DFT results

PBEsol ΔSCF on r²SCAN geometries run on α-Al2O3 (R-3c), F on O's site next to La on Al's site, charge +1, atom: F with 3 Al at 1.92 to 2.17 Å and 1 La at 2.57 Å, part of the defect (remark: such values missed their lab check, which had only other elements) finished: F 1s core-level binding energy shift relative to substitutional F on the O site in charge state +1 = -0.44 eV
r²SCAN ΔSCF on r²SCAN+rVV10 geometries run on surface-fluorinated monoclinic HfO2(001) bearing 7.6 bridging fluorine atoms per square nanometer, F atom (bonded to N; one of 3 alike) of intact adsorbed NF3, coverage 0.95 per nm² (remark: not checked against measurements; one of several forms of this termination; the surface is metastable, as it has a lower form; at best metastable, as a reacted form is lower; less sure, as electrons probably drifted into a level that the hole pulls down) finished: F 1s core-level shift (CLS) from the line of F bound to N in gas-phase NF3 = -0.53 eV, final-state relaxation contribution to the F 1s chemical shift from fluorine bonded to nitrogen in the free NF3 molecule = -1.52 eV
PBEsol ΔSCF on r²SCAN+rVV10 geometries run on hydroxyl-covered anatase TiO2(001) with a terminal OH density of 4.7 × 10¹⁴ cm⁻², F atom (bonded to Ti of the surface; one of 2 alike) of reacted NF3 (split into NO (with O from the slab, with no bond to the surface) and 3 × F (on Ti)), coverage 0.78 per nm² (remark: not checked against measurements; the real surface's full reconstruction is left out; other products may be lower) finished: F 1s core-level shift (CLS) from the line of F bound to N in gas-phase NF3 = -4.88 eV
r²SCAN ΔSCF on r²SCAN+rVV10 geometries run on Si(110), with one H on each top Si atom, F atom (in C5H3F6O2; bonded to C; one of 6 alike) of reacted hexafluoroacetylacetone (enol) (turned into C5H3F6O2 (with H from the slab, on Si)), coverage 0.80 per nm² (remark: not checked against measurements; other products may be lower) finished: F 1s chemical shift relative to F bonded to C in gas-phase Hhfac, mean over 6 alike atoms = -1.48 eV, initial-state part of the F 1s shift (relative to F bonded to C in gaseous Hhfac, a mean over 6 such atoms) = -0.58 eV, final-state (screening) part of the F 1s shift (relative to F bonded to C in gaseous Hhfac, a mean over 6 such atoms) = -0.90 eV
r²SCAN ΔSCF on r²SCAN+rVV10 geometries run on α-cristobalite-type SiO2(101) with 4.9 CH3/nm² attached to surface silicon atoms, F atom (in C4F6; bonded to C; F-C 1.31 Å; one of 3 alike) of reacted hexafluorobutadiene (turned into C5H3F6 (with CH3 from the slab, on Si)), coverage 0.61 per nm² (remark: not checked against measurements; other products may be lower) finished: ΔBE F 1s vs. gaseous C4F6 reference averaged over 6 F atoms bonded to C = -1.06 eV, F 1s initial-state CLS relative to the F bonded to C in the free C4F6 molecule, mean of 6 such atoms = -0.33 eV, final-state relaxation contribution to the F 1s core-level binding-energy shift vs. gaseous C4F6 (F bonded to C, mean over 6 such atoms) = -0.73 eV
PBEsol ΔSCF on r²SCAN+rVV10 geometries run on bare hexagonal La2O3(0001), F atom (in C4F3; bonded to C; F-C 1.33 Å) of reacted hexafluorobutadiene (split into 3 × F (on La) and C4F3 (on La and O)), coverage 0.83 per nm² (remark: not checked against measurements; other products may be lower; a little less sure, as it converged slowly) finished: F 1s CLS relative to the F atom bonded to C in gas-phase C4F6, d(F–C) 1.31 Å = -2.14 eV
HSE06 ΔSCF on r²SCAN+rVV10 geometries run on amorphous Si3N4 surface with F and NH densities of 4.3 and 4.3 nm⁻², respectively, F atom (bonded to Si of the surface) of reacted WF6 (split into F5W (on N) and F (on Si)), coverage 0.86 per nm² (remark: not checked against measurements; one small patch, and a learned potential made the glass; the surface is metastable, as it has a lower form; other products may be lower) finished: F 1s core-level shift (CLS) from the line of F bound to W in gas-phase WF6 = -2.32 eV
PBEsol ΔSCF on r²SCAN+rVV10 geometries run on clean AlN(10-10), F atom (in F4Mo; bonded to Mo, and to Al of the surface; F-Mo 2.24 Å, F-surface Al 1.78 Å) of reacted MoF6 (split into F4Mo (on Al and N) and 2 × F (on Al)), coverage 1.08 per nm² (remark: not checked against measurements; other products may be lower) finished: F 1s core-level shift (CLS) from the line of F bound to Mo in gas-phase MoF6 = -2.72 eV
HSE06 ΔSCF on r²SCAN geometries run on rhombohedral LaAlO3, F-Mg pair (F_O–Mg_Al), charge 0, atom: F with 1 Al at 1.94 Å, 1 Mg at 2.02 Å and 4 La at 2.59 to 2.91 Å, part of the defect (remark: such values missed their lab check, which had only other elements) finished: F 1s core-level binding energy shift relative to substitutional F on the O site in charge state +1 = -0.17 eV
PBEsol ΔSCF on r²SCAN geometries run on 4H-SiC, S-F pair (S_C–F_i), 4H polytype, charge +1, on the C site with 4 Si at 1.88 to 1.90 Å, atom: F with 3 Si at 1.91 to 1.93 Å, 1 S at 2.23 Å and 5 C at 2.29 to 2.35 Å, part of the defect (remark: such values missed their lab check, which had only other elements) finished: F 1s core-level binding energy shift relative to substitutional F on the C site in charge state +1 = -1.90 eV
r²SCAN ΔSCF on r²SCAN+rVV10 geometries run on clean monoclinic ZrO2(-111) slab, F atom (in F4W; bonded to W, and to Zr of the surface; F-W 1.99 Å, F-surface Zr 2.26 Å) of the adsorbed product of the step WF5* → WF4* + F* (earlier: WF6 dissociates at its bond to F), coverage 0.75 per nm² (remark: not checked against measurements; the product may have lower forms) finished: F 1s core-level shift (CLS) from the line of F bound to W in gas-phase WF6 = -2.65 eV, initial-state component of the F 1s binding energy shift with respect to F bound to W in gaseous WF6 = -1.49 eV, final-state relaxation contribution to the F 1s chemical shift from fluorine bonded to tungsten in the free WF6 molecule = -1.16 eV
PBEsol ΔSCF on r²SCAN+rVV10 geometries run on W(110) (clean surface), F atom (in CF; bonded to C) of reacted CF3 (split into CF (on W) and 2 × F (on W)), coverage 0.88 per nm² (remark: not checked against measurements; other products may be lower) finished: F 1s binding energy shift relative to F bonded to H in gas-phase HF (work function of the adsorbate-free surface added) = -4.21 eV
PBEsol ΔSCF on r²SCAN+rVV10 geometries run on clean InP(110), F atom (bonded to Mo; one of 6 alike) of intact adsorbed MoF6, coverage 0.68 per nm² (remark: not checked against measurements; less sure, as electrons probably drifted into a level that the hole pulls down) finished: F 1s core-level shift (CLS) from the line of F bound to Mo in gas-phase MoF6 = -3.70 eV